Simulation summary

crystal  symmetry  method  energy above hull [meV/atom]  cohesive energy [eV/atom]  density [g/cm³]  formation energy with spin-orbit coupling [eV/atom]
SnScAuSe3  Pnma  r2SCAN+rVV10  46  4.23  6.76  -0.960